Computed values

vdW-DF-cx gives strontium zirconium tin oxide (Sr2ZrSnO6) (P4/mbm) (remark: doubtful) a harmonic mean of the directional hole effective masses of 2.391 m0.
r2SCAN+D3(BJ) gives SnSi3SSe7 (P1) a harmonic mean of the directional hole effective masses of 1.203 m0.